Simulation summary

formula & symmetry & case & method & remark & surface formation energy [J m⁻²] \\
\hline
Hf2TiNbN4 (100) & #119 & 11.0 Å thin film & BEEF-vdW & doubtful: it includes the strain energy of another functional's geometry & 1.38 \\
HfCuGe2 (100) & #129 & 9.4 Å thin film & PBEsol & - & 1.91 \\
KLiZnTe2 (100) & #12 & 12.0 Å thin film & r²SCAN & - & 0.33 \\
Sc3Mo4 (001) & #139 & 12.6 Å thin film & HSE06 & doubtful: it includes the strain energy of another functional's geometry & 0.83 \\
SrPt2In2 (110) & #12 & 12.1 Å thin film & r²SCAN & - & 0.98 \\
ZrCuGe (001) & #129 & 13.3 Å thin film & r²SCAN & - & 1.95 \\
CaSc4Zn5 (101) & #123 & 9.9 Å thin film & HISS & doubtful: it includes the strain energy of another functional's geometry & 1.46 \\
La2ScAg (110) & #99 & 20.1 Å thin film & r²SCAN & - & 0.79 \\
In4GaP2As3 & C2 & (100) surface, 14.0 Å film & PET-MAD-S 1.6 (machine-learned potential) & - & 0.96 \\
TiTa2NbMo4 (11-20) & #166 & 9.0 Å thin film & HSE12 & doubtful: it includes the strain energy of another functional's geometry & 2.76 \\
Eu (10-10) & #194 & 9.9 Å thin film & r²SCAN & doubtful: it includes the strain energy of another functional's geometry & 0.55 \\
V5Al & Cmmm & (100) surface, 4.3 Å film & r²SCAN & - & 2.51 \\
cubic Cs2HfBr6 (111) & - & 18.7 Å thin film & HSE12s & doubtful: it includes the strain energy of another functional's geometry & 0.05 \\
Ga5N2P2Sb (11-20) & #160 & 5.5 Å thin film & r²SCAN & - & 0.49 \\
TiMoSn & I4/mmm & (110) surface, 4.4 Å film & PBEsol & - & 1.72 \\
Sc3Au2Cu (110) & #123 & 11.7 Å thin film & SevenNet-0 (machine-learned potential) & - & 0.88 \\
LiNbO3-type MgTiO3 & R3c & (11-20) surface, 10.1 Å film & HSE06 & - & 1.41 \\
CaCdPb (10-10) & #189 & 20.0 Å thin film & LDA & doubtful: it includes the strain energy of another functional's geometry & 0.99 \\
Sr2In3Bi2 (100) & #12 & 5.6 Å thin film & LDA & doubtful: it includes the strain energy of another functional's geometry & 0.57 \\
Rb2MgZn2Se4 (010) & #12 & 8.0 Å thin film & PBEsol & - & 0.48 \\
Mg4GaSn5 & P4/mmm & (110) surface, 9.4 Å film & PBEsol & - & 0.52 \\
L12 TiPd3 (311) & - & 3.5 Å thin film & PET-OMat-S (machine-learned potential) & - & 1.86 \\
ScTiN (100) & #62 & 10.6 Å thin film & r2SCAN+D3(BJ) & doubtful: the cells may differ in a second way, such as a distortion that only some of them made, so their differences needn't come from the stated change & 2.14 \\
Hf3Mn2Ag & P4/mmm & (110) surface, 8.8 Å film & WC & doubtful: it includes the strain energy of another functional's geometry & 2.24 \\